Simulation summary

When MgTiIrAl (space group F-43m) is calculated with DFT (PBEsol) (remark: doubtful), the ⟨ε∞⟩ is 21.09 and the direction-averaged n(0) is 4.592. We ran r²SCAN+D4 on Cd2Zn2S3Se (space group Pm) and found that its ⟨ε∞⟩ is 5.653 and its direction-averaged n(0) is 2.378. When sodium peroxide (space group P-6m2) is calculated with r²SCAN+D3(BJ)-ATM, the ⟨ε∞⟩ is 2.421, the direction-averaged n(0) is 1.556 and the ne − no is 0.169. When MgHgZn2Te4 (space group I-42m) is calculated with DFT (PBEsol) (remark: doubtful), the ⟨ε∞⟩ is 9.103, the average lattice thermal conductivity at room temperature is 2.511 W/mK, the κph(300 K) perpendicular to the c axis is 2.640 W/mK, the c-axis phonon thermal conductivity κph at room temperature is 2.252 W/mK, the isotopically pure lattice thermal conductivity κ_pure at room temperature, averaged over x, y and z is 2.541 W/mK and the direction-averaged n(0) is 3.017. When Ti2Pt2SnSi (space group R3m) is calculated with DFT (PBEsol) (remark: doubtful), the ⟨ε∞⟩ is 19.38 and the direction-averaged n(0) is 4.402. When Li4BaAs2 (space group R-3m) is calculated with DFT (PBEsol) (remark: doubtful), the ⟨ε∞⟩ is 9.214 and the direction-averaged n(0) is 3.035. We ran DFT (PBEsol) on Mg3Zn4O7 (space group R3m) (ε_biax = +3% in the (0001) plane) (remark: doubtful) and found that its ⟨ε∞⟩ is 4.244 and its direction-averaged n(0) is 2.060. We ran r2SCAN meta-GGA on Sr4Mg2Sb3As (space group Cm) and found that its ⟨ε∞⟩ is 8.118 and its direction-averaged n(0) is 2.849.